Q: What does DFT (r2SCAN) give for lutetium iron germanide (LuFe4Ge2) (P42/mnm)?
A: The maximum ρλ over the transport axes is 20.2 ×10⁻¹⁶ Ω m² and the transport spin polarisation is 44 %.

Q: What does r²SCAN+U give for thallium copper zirconium fluoride (TlCu2ZrF8) (C2/m)?
A: The NN Cu–F separation is 1.95 Å, the NN Zr–F separation is 2.01 Å and the NN Tl–F separation is 2.80 Å.

Task: estimate the DFT (r2SCAN) result for intermetallic ZrTi3Ir4 (P4/mmm).
Answer: DOS at the Fermi level 0.50 per eV per atom

Task: estimate the DFT (r2SCAN) result for tungsten rhodium boride (W2Rh3B5) (Imm2).
Answer: zz component of the W electric-field-gradient tensor in its principal axis system 13.0 ×10²¹ V/m² and EFG asymmetry parameter η at the W site 0.45

Q: What does r²SCAN+rVV10 give for RbLuPo2 (R-3m)?
A: The hole effective mass in the ab plane is 0.31 m_e and the hole effective mass along [001] is 2.2 m_e.

Task: estimate the DFT (r2SCAN) result for intermetallic NiIrGaAl (P4mm).
Answer: average net Bader charge per Ni atom -0.91 e, average net Bader charge per Ir atom -1.75 e, average net Bader charge per Ga atom 0.54 e and average net Bader charge per Al atom 2.12 e

Q: What does r²SCAN+SOC give for Na3SbTe3 (P213)?
A: The hole-band spin splitting is 36 meV and the conduction-band spin splitting Δ_c is 9 meV.

Task: estimate the DFT (r2SCAN) result for Mg3ZnS4 (P-43m).
Answer: EFG asymmetry parameter η at the S site 0.00, magnitude of e²qQ/h at the S site 7.04 MHz and highest NQR transition frequency for S 3.52 MHz